{"compound": "Nb3 Ta7", "space_group": "C2/m, monoclinic", "system": "on the lattice of Nb3Mo7", "method": "r2SCAN", "D(E) averaged from about 0.2 eV below to about 0.2 eV above EF [states/eV per atom]": 1.147}
{"compound": "Bi1 In1 Pd3 Sn3", "space_group": "Pmm2, orthorhombic", "system": "at 4.5 GPa", "method": "r2SCAN", "D(E) averaged from about 0.2 eV below to about 0.2 eV above EF [states/eV per atom]": 0.363}
{"compound": "titanium(III) sulfide", "space_group": "R-3, rhombohedral", "method": "BEEF-vdW", "D(E) averaged from about 0.2 eV below to about 0.2 eV above EF [states/eV per atom]": 0.654}
{"compound": "TiNb9", "space_group": "P4/mmm", "method": "BEEF-vdW", "D(E) averaged from about 0.2 eV below to about 0.2 eV above EF [states/eV per atom]": 1.671}